{"compound": "amorphous InGaZnO4", "system": "In atom (bonded to 5 O; to 6 O without the defect; 2.87 Å from the defect) at an O vacancy (charge +2; the missing O was bonded to 3 In and 1 Ga; nearest metals In at 2.2 Å, Ga at 2.2 Å, In at 2.4 Å, In at 2.9 Å and Zn at 3.5 Å)", "method": "LAK on r²SCAN geometries", "remark": "such values missed their lab check, which had only other elements; a learned potential made the glass", "¹¹⁵In NQCC (C_Q) [MHz]": 212}
{"compound": "amorphous In-Ga-Zn oxide (In:Ga:Zn = 3:1:2)", "system": "In atom (bonded to 5 O; 2.66 Å from the defect) at interstitial H (charge +1; as a hydroxyl; nearest metals Zn at 2.4 Å, In at 2.7 Å, In at 2.7 Å, In at 2.7 Å and Ga at 3.4 Å)", "method": "r2SCAN meta-GGA", "remark": "such values missed their lab check, which had only other elements; a learned potential made the glass", "¹¹⁵In NQCC (C_Q) [MHz]": -75, "electric field gradient asymmetry parameter": 0.64}
{"compound": "amorphous In2O3", "system": "In atom (bonded to 6 O at 2.08 to 2.37 Å), defect-free, quenched sample 1", "method": "r²SCAN with semicore states", "remark": "such values missed their lab check, which had only other elements; a learned potential made the glass", "¹¹⁵In NQCC (C_Q) [MHz]": -195}
{"compound": "amorphous InGaZnO_x (In/Ga/Zn molar ratio 10/1/1)", "system": "In atom (bonded to 6 O; 2.82 Å from the defect) at interstitial H (charge +1; as a hydroxyl; nearest metals Zn at 2.2 Å, In at 2.6 Å, In at 2.7 Å, In at 2.8 Å and In at 2.9 Å)", "method": "r2SCAN meta-GGA", "remark": "such values missed their lab check, which had only other elements; a learned potential made the glass", "¹¹⁵In NQCC (C_Q) [MHz]": -254, "electric field gradient asymmetry parameter": 0.63}